HSE06 hybrid DFT predicts that In substituting for Ga in Ga2Al in P4/mmm (1 in 36) has a substitutional energy of 0.23 eV.